{"compound": "PdNi", "space_group": "#166", "method": "PBEsol", "a-axis length [Å]": 2.652, "c [Å]": 12.51}